{"compound": "the reaction Si2H6* → SiH3SiH2* + H* on Rh(111) precovered with 9.9 Si per nm²", "system": "1.01 nm² cell", "method": "harmonic transition-state theory on rev-vdW-DF2", "remark": "this method missed its lab check on clean surfaces' barriers", "log10 of the rate constant of the forward reaction in s⁻¹ at 200 °C": 9.8, "log10 of the rate constant of the forward reaction in s⁻¹ at 300 °C": 10.1, "log10 of the rate constant of the forward reaction in s⁻¹ at 400 °C": 10.4, "300 °C reverse rate constant per site at unit coverages, log10(k/s⁻¹)": 1.6, "log10 of the reaction probability per gas-surface collision at 300 °C": -1.8}
{"compound": "gas-phase reaction RuO4 + Si(OSiH3)3 → RuO3 + Si(O)(OSiH3)3", "system": "second reactant: a molecular model of an E′ centre, which is a threefold Si with an unpaired electron; surface modeled: silica", "method": "ωB97X-D3(BJ)", "distance between the Ru and O atoms of the reacting bond in the first reactant [angstrom]": 1.66, "Mayer bond order (MBO) of the reactive Ru–O bond in the first reactant": 1.58, "q(Ru) (Hirshfeld, reactant 1) [e]": 1.07}